Computed values

monoclinic Cs2Au2Cd3 in #12 | r2SCAN meta-GGA | absorption of a small sphere in water (400 to 700 nm) 27 μm²/μm³ | absorption of a small sphere in water (700 to 1350 nm) 5.8 μm²/μm³
monoclinic Ni3Te4 in #12 | r2SCAN meta-GGA | absorption of a small sphere in water (400 to 700 nm) 23 μm²/μm³ | absorption of a small sphere in water (700 to 1350 nm) 3.7 μm²/μm³
tetragonal Y2Pd4InGe3 in #115 | r2SCAN meta-GGA | absorption of a small sphere in water (400 to 700 nm) 25 μm²/μm³ | absorption of a small sphere in water (700 to 1350 nm) 6.3 μm²/μm³
CsCl-type MgPd | r2SCAN meta-GGA | absorption of a small sphere in water (400 to 700 nm) 33 μm²/μm³ | absorption of a small sphere in water (700 to 1350 nm) 3.0 μm²/μm³
orthorhombic Ce4O4S3 in #55 | r2SCAN meta-GGA | absorption of a small sphere in water (400 to 700 nm) 7.5 μm²/μm³ | absorption of a small sphere in water (700 to 1350 nm) 0.50 μm²/μm³
Ca2Zn12Al5 in R-3m | r2SCAN meta-GGA | absorption of a small sphere in water (400 to 700 nm) 6.9 μm²/μm³ | absorption of a small sphere in water (700 to 1350 nm) 2.3 μm²/μm³
monoclinic Nb2PtSe4S2 in #12 | r2SCAN+rVV10 | absorption of a small sphere in water (400 to 700 nm) 7.7 μm²/μm³ | absorption of a small sphere in water (700 to 1350 nm) 4.4 μm²/μm³
hexagonal Nb2NiGa3 in #194 | r2SCAN meta-GGA | absorption of a small sphere in water (400 to 700 nm) 13 μm²/μm³ | absorption of a small sphere in water (700 to 1350 nm) 4.9 μm²/μm³
NbWMo6 in P4/mmm | r2SCAN meta-GGA | absorption of a small sphere in water (400 to 700 nm) 9.7 μm²/μm³ | absorption of a small sphere in water (700 to 1350 nm) 4.0 μm²/μm³
monoclinic ScNbSi2 in #13 | r2SCAN meta-GGA | absorption of a small sphere in water (400 to 700 nm) 14 μm²/μm³ | absorption of a small sphere in water (700 to 1350 nm) 5.7 μm²/μm³
tetragonal RhPd4Cu5 in #123 | r2SCAN meta-GGA | absorption of a small sphere in water (400 to 700 nm) 17 μm²/μm³ | absorption of a small sphere in water (700 to 1350 nm) 5.0 μm²/μm³
hexagonal LaRh3Ga2 in #191 | r2SCAN meta-GGA | absorption of a small sphere in water (400 to 700 nm) 20 μm²/μm³ | absorption of a small sphere in water (700 to 1350 nm) 4.6 μm²/μm³
tetragonal Fr3Cu2Br7 in #139 | r2SCAN+rVV10 | absorption of a small sphere in water (400 to 700 nm) 4.1 μm²/μm³ | absorption of a small sphere in water (700 to 1350 nm) 22 μm²/μm³
orthorhombic Ni2InSn in #59 | r2SCAN meta-GGA | absorption of a small sphere in water (400 to 700 nm) 17 μm²/μm³ | absorption of a small sphere in water (700 to 1350 nm) 5.2 μm²/μm³
YRhPd4 in Cmmm | r2SCAN meta-GGA | absorption of a small sphere in water (400 to 700 nm) 16 μm²/μm³ | absorption of a small sphere in water (700 to 1350 nm) 4.1 μm²/μm³
orthorhombic Ti2PdPt3 in #65 | r2SCAN meta-GGA | absorption of a small sphere in water (400 to 700 nm) 9.1 μm²/μm³ | absorption of a small sphere in water (700 to 1350 nm) 3.4 μm²/μm³
tetragonal PdPt6In in #123 | r2SCAN meta-GGA | absorption of a small sphere in water (400 to 700 nm) 15 μm²/μm³ | absorption of a small sphere in water (700 to 1350 nm) 3.1 μm²/μm³
tetragonal Y2MgCu2 in #127 | r2SCAN meta-GGA | absorption of a small sphere in water (400 to 700 nm) 25 μm²/μm³ | absorption of a small sphere in water (700 to 1350 nm) 5.5 μm²/μm³
hexagonal Zr3NiPtAuAl3 in #174 | r2SCAN meta-GGA | absorption of a small sphere in water (400 to 700 nm) 15 μm²/μm³ | absorption of a small sphere in water (700 to 1350 nm) 4.4 μm²/μm³
tetragonal Ti4NiRu in #123 | r2SCAN meta-GGA | absorption of a small sphere in water (400 to 700 nm) 11 μm²/μm³ | absorption of a small sphere in water (700 to 1350 nm) 4.5 μm²/μm³
Ti4VN4 in I4/m | r2SCAN meta-GGA | absorption of a small sphere in water (400 to 700 nm) 19 μm²/μm³ | absorption of a small sphere in water (700 to 1350 nm) 4.3 μm²/μm³
rhombohedral Sc4NiRu2In in #166 | r2SCAN meta-GGA | absorption of a small sphere in water (400 to 700 nm) 15 μm²/μm³ | absorption of a small sphere in water (700 to 1350 nm) 8.1 μm²/μm³
tetragonal Mg14AgSn in #123 | r2SCAN meta-GGA | absorption of a small sphere in water (400 to 700 nm) 6.6 μm²/μm³ | absorption of a small sphere in water (700 to 1350 nm) 1.4 μm²/μm³
orthorhombic Hf2IrPd in #63 | r2SCAN meta-GGA | absorption of a small sphere in water (400 to 700 nm) 16 μm²/μm³ | absorption of a small sphere in water (700 to 1350 nm) 5.3 μm²/μm³
orthorhombic ordered Ba0.5Ca0.5Ag5 in #47 | r2SCAN meta-GGA | absorption of a small sphere in water (400 to 700 nm) 54 μm²/μm³ | absorption of a small sphere in water (700 to 1350 nm) 3.4 μm²/μm³
orthorhombic Ba2ScP2 in #72 | r2SCAN+rVV10 | absorption of a small sphere in water (400 to 700 nm) 7.4 μm²/μm³ | absorption of a small sphere in water (700 to 1350 nm) 11 μm²/μm³
orthorhombic Zr2Pd3Pt3 in #47 | r2SCAN meta-GGA | absorption of a small sphere in water (400 to 700 nm) 6.6 μm²/μm³ | absorption of a small sphere in water (700 to 1350 nm) 1.3 μm²/μm³
orthorhombic Ti4NiC2 in #63 | r2SCAN meta-GGA | absorption of a small sphere in water (400 to 700 nm) 13 μm²/μm³ | absorption of a small sphere in water (700 to 1350 nm) 5.8 μm²/μm³
trigonal Mg6PdPt2 in #164 | r2SCAN meta-GGA | absorption of a small sphere in water (400 to 700 nm) 25 μm²/μm³ | absorption of a small sphere in water (700 to 1350 nm) 3.3 μm²/μm³
MgPt2O6 in P-31m | r2SCAN meta-GGA | absorption of a small sphere in water (400 to 700 nm) 6.8 μm²/μm³ | absorption of a small sphere in water (700 to 1350 nm) 13 μm²/μm³
hexagonal TmCuSn in #194 | r2SCAN meta-GGA | absorption of a small sphere in water (400 to 700 nm) 20 μm²/μm³ | absorption of a small sphere in water (700 to 1350 nm) 4.7 μm²/μm³
orthorhombic Mg2TiRh3 in #65 | r2SCAN meta-GGA | absorption of a small sphere in water (400 to 700 nm) 13 μm²/μm³ | absorption of a small sphere in water (700 to 1350 nm) 5.8 μm²/μm³